Simulation summary

Within PBEsol, trigonal Be4CdS8Zn3 (P3m1) is found to have a low-frequency dielectric constant of 8.4. hexagonal Ca2Cu2GeSi (P-6m2) was studied in PET-OMAD-S (machine-learned potential), where its C44 equals 31.84 GPa, its Poisson's ratio ν_H in the Hill approximation equals 0.304, its longitudinal wave speed c_L in a polycrystal equals 4.771 km/s, its shear sound speed (polycrystalline) equals 2.530 km/s and its Debye temperature Θ_D from the average sound velocity equals 311.2 K.